| Crystal | Symmetry | System | Method | Remark | Result |
|---|---|---|---|---|---|
| wurtzite Al0.67Sc0.33N with Y on 2.08% of the cation sites | - | stress-free, one quasi-random Al31Sc16YN48 cell, single domain | HSE06 | not checked against measurements | piezoelectric stress coefficient e33 2.56 C m⁻²; piezoelectric stress coefficient e31 -0.72 C m⁻²; piezoelectric stress coefficient e15 -0.24 C m⁻²; effective thin-film piezoelectric coefficient e31,f -2.42 C m⁻² |
| an O vacancy in amorphous Ga-Zn oxide (Ga:Zn = 1:5) | - | 150-atom sample no. 6, Fermi level at the conduction band minimum, against ½O2 | HISS | a learned potential made the glass; not checked against measurements; corrected for the glass's own relaxation | formation energy of the energetically most favourable site, charge +2 3.50 eV |
| α-aluminum oxide | No. 167 | hydrogen at an interstitial site (Hᵢ), net magnetization 0 μB (q = +1), 1 μB (q = 0) | r2SCAN | one charge is never the lowest (negative U); one vibration describes it poorly; from an extrapolated curve; such barriers missed their lab check, and real ones can be far lower | classical electron capture barrier at charge +1 from the configuration coordinate diagram 0.50 eV; nonradiative electron capture barrier in the Marcus approximation, charge state +1 before capture 0.25 eV |
| Ir | Fm-3m | free-standing 0.68 nm thick (110) film, 5 atomic layers | RPBE on rescaled r²SCAN geometries | not checked against measurements | per-atom excess energy E_exc vs. bulk (0 K) 0.692 eV atom⁻¹; energy relative to bulk, normalised to the nominal surface area (T = 0 K) 2.59 J/m^2 |